Computed values

Formula	Symmetry	Method	Reflection dip wavelength λ_dip [nm]	Reflectance at the dip [%]
rhombohedral Sc4RhZn2Ga	R-3m	r²SCAN	480	40
Mg3In4Sn4	C2/m	r²SCAN	600	77
Au4InGeSb2	Fmmm	r²SCAN	670	76
Nb2Ge	Pnma	r²SCAN	410	49
orthorhombic SrAgAu2Ge	Imm2	r²SCAN	630	54
hexagonal AuTaS2	P6_3/mmc	r²SCAN	440	29
tetragonal La5AuTe4	I4/m	r²SCAN+rVV10	540	18
orthorhombic SrCaMg4Pt2	Amm2	r²SCAN	410	46
hexagonal Y3Mg3Pt2Al	P-62m	r²SCAN	410	48
orthorhombic Ni6GaAl5	Cmmm	r²SCAN	620	30
hexagonal CaSc3	P-6m2	r²SCAN	710	55
hexagonal CaTiSe3	P6_3/mmc	r²SCAN+rVV10	540	27
orthorhombic Sc2TaRh3	Cmmm	r²SCAN	480	36
monoclinic Y5SiS5	C2/m	r²SCAN	470	19
rhombohedral Rh3InSnSe2	R-3m	r²SCAN	450	40
orthorhombic NiTiS2	Pnma	r²SCAN	520	42
tetragonal Nb2Ru5GaSi2	P4/mbm	r²SCAN	550	49
tetragonal YHfRu2	P4/mmm	r²SCAN	440	38
tetragonal Sc4TaRh5	P4/mmm	r²SCAN	440	32
monoclinic BaLa4Se5	C2/m	r²SCAN+rVV10	430	8
monoclinic Ba3Zn2In4	C2/m	r²SCAN	470	49
tetragonal SrMg6Ga2	P4/mmm	r²SCAN	680	70
cubic La6Ga2NF	Fm-3m	r²SCAN+rVV10	540	58
MgZrIrPt	I-4m2	r²SCAN	410	44